First-principles data

formula  case  functional  remark  result
clean m-HfO2(001)  surface O atom (bonded to 3 Hf; 2.7 Å below the adsorbate-free surface's top heavy atom; one of 2 alike) beside intact adsorbed CHF3, surface coverage 0.95 nm⁻²  r2SCAN on r2SCAN+rVV10 geometries  the surface is metastable, as it has a lower form; a bond of the surface opens  initial-state Bader charge of O (no core hole) -1.27 e; Q_Bader of O (final state, incl. core-hole charge) -0.78 e
monoclinic ZrO2  V_O–Ca_Zr complex, q = -2, 3-fold coordinated O site, host O–Zr bond lengths 2.05–2.16 Å  r²SCAN  the vacancy's electrons may be shared out unevenly  Bader charge on a single O atom at 2.3 Å from the defect centre -1.38 e; mean QTAIM charge q(O) of 2 atoms 2.4 Å from the centre of the defect -1.31 e; Bader charge on a single Zr atom at 2.7 Å from the defect centre 2.15 e; Bader charge on a single O atom at 2.7 Å from the defect centre -1.36 e; Bader charge on a single O atom at 2.9 Å from the defect centre -1.35 e; Bader charge on a single Zr atom at 2.9 Å from the defect centre 2.07 e